r2SCAN+U gives Cd2NiPaO6 in No. 12 a density of states effective mass for electrons of 2.7 mₑ, an effective density of states for electrons at T = 300 K of 1.1e+20 per cm³, an energy distance to the next-lowest conduction band with the same spin orientation of 1.55 eV, an energy distance to the bottom of the conduction band of opposite spin of 1.35 eV, a hole effective mass of 1.1 mₑ and a DOS effective mass m*_DOS (holes) of 1.1 mₑ.